Compound, Space group, Method, Lattice thermal conductivity at 300 K from the Slack model [W/m·K], experimental value
MgS, F-43m, Slack's formula on r2SCAN+rVV10's elastic constants, 5.5, -
Li3GeSb3Te7, R3, Slack's formula on r2SCAN's elastic constants, 2.0, -
Hf₂TaO₂N₃, "Cmcm, no. 63", Slack's formula on r2SCAN's elastic constants, 6.9, -
BeGaBO4, R3, Slack's formula on r2SCAN's elastic constants, 5.8, -
orthorhombic chromium vanadate, -, Slack's formula on r2SCAN's elastic constants, 10.6, -
Rb₃Ag₂GaS₄, "P2₁/c, no. 14", Slack's formula on r2SCAN+rVV10's elastic constants, 0.2, -
yttrium scandate (YScO₃), "P6₃cm, no. 185", Slack's formula on r2SCAN's elastic constants, 5.7, "YScO3 (cubic sesquioxide, Ia-3): thermal conductivity = 4.1 W/(m K) (single crystal, undoped)"
GaGeP, "P3m1, no. 156", Slack's formula on r2SCAN's elastic constants, 21.3, -
SnGeSi4, P-3m1, Slack's formula on r2SCAN's elastic constants, 14.4, -
LuVIr2Sb2, I-42d, Slack's formula on r2SCAN's elastic constants, 5.7, -
Pt₂SnO₆, "Pm, no. 6", Slack's formula on r2SCAN's elastic constants, 1.7, -
BeSiO₃, "Aem2, no. 39", Slack's formula on r2SCAN's elastic constants, 22.3, -